DFT results

hydroxylated α-cristobalite SiO2(101) (single silanols, 4.9 OH/nm²), band of the bend of OH bonded to Si (mixed with the Si-O stretch of OH bonded to Si; motion of the slab's own bonds; 3 modes per cell) at the reacting site before the step O-H* + Hf(OiPr)4 → O-Hf(OiPr)3* + iPrOH, cell area 1.6 nm²
functional: rev-vdW-DF2
remark: not checked against measurements
IR intensity per cell with the field normal to the surface: 40 km/mol

TiSi [Pnma], cleavage on the (101) plane, FeB-type structure, axes b < c < a, cut between atomic planes 0.38 Å apart, with Ti outermost on both sides
functional: r²SCAN
remark: r2SCAN probably overstates the clean faces' magnetism
max. atomic magnetic moment (rigid opening displacement δ = 1.4 Å): 0.68 μB
max. atomic magnetic moment (rigid opening displacement δ = 1.9 Å): 0.99 μB
max. atomic magnetic moment (rigid opening displacement δ = 2.6 Å): 1.06 μB
max. atomic magnetic moment (rigid opening displacement δ = 3.6 Å): 1.08 μB
largest local moment μ_max in the unrelaxed, widely separated halves: 1.08 μB

ordered Hf0.5Zr0.5O2 [Pc], La-H pair (La_Hf–H_i), polar orthorhombic phase, Hf and Zr in alternate (001) planes, charge -1, spin 1/2, about C1 symmetry, nucleus: Zr with 7 O at 2.03 to 2.30 Å, 3.53 Å from the atom with the most spin
functional: HSE
remark: hardly checked against measurements for such a metal; this charge is never the stable one; much of the isotropic part may be the PAW potential's error; the isotropic part is numerically unsure by about 3 MHz; the orbital term is left out, and may be large; the isotropic part lacks core polarization
⁹¹Zr principal hyperfine coupling constant of smallest magnitude: -10.4 MHz
A(⁹¹Zr) principal value (middle in magnitude): -11.5 MHz
⁹¹Zr principal hyperfine coupling constant of largest magnitude: -13.0 MHz

β-Si3N4(0001) with 6.0 OH and 6.0 NH per nm², band of the bend of NH bonded to two Si (mixed with the antisymmetric Si-N stretch of NH bonded to two Si; one mode per cell) at the reacting site after the step O-H* + SiMe3(NMe2) → O-SiMe3* + HNMe2, 1.5 nm² cell
functional: r2SCAN+rVV10
remark: such values missed their lab check in r2SCAN+rVV10; the product may have lower forms
harmonic vibrational frequency: 1184 1/cm

ordered Sc0.125Al0.875N [Cm], Ca replacing Al (Ca_Al), ordered-alloy cell, site 2a, N coordination number 4, mean interatomic distance to these N atoms 1.91 Å
functional: DD-RSH-CAM
remark: this charge state isn't settled
nearest-neighbour distance d_NN of Ca (neighbour: N), charge -1: 2.19 angstrom
off-center displacement of Ca (charge state -1): 0.03 angstrom

initially bare amorphous HfO2, then modified (added HBr: 0.8 per nm²), recoil ejection of OH from the surface, kick along the outward normal to the group OH as a whole, which has 2 O-Hf bonds to the surface and whose O lies 1.17 Å below the highest atom, 1.19 nm² cell at 0 K, one trajectory after a recoil of 8.44 eV
functional: r2SCAN molecular dynamics
remark: a learned potential made the glass
net spin moment inside the atomic spheres of the OH at 62.64 fs: 0.49 μB
net spin moment inside the atomic spheres of the OH at 79.29 fs: 0.50 μB

W [Im-3m], random distribution of In on the W sublattice, 12.0 for every 100 atomic sites of the perfect crystal
functional: LDA on PBEsol geometries
DOS at E_F: 0.48 states/(eV atom)

gas-phase oxygen transfer Ru(CH3)Cp(CO) + N2O → RuO(CH3)Cp(CO) + N2
functional: ωB97X-D3(BJ)
remark: spin-contaminated
molar activation entropy from infinitely separated reactants along the singlet reaction path at 1 bar and 298 K: -152.6 J/(mol K)
zero-point energy correction to the activation enthalpy from separated reactants (singlet pathway): -2.1 kJ mol⁻¹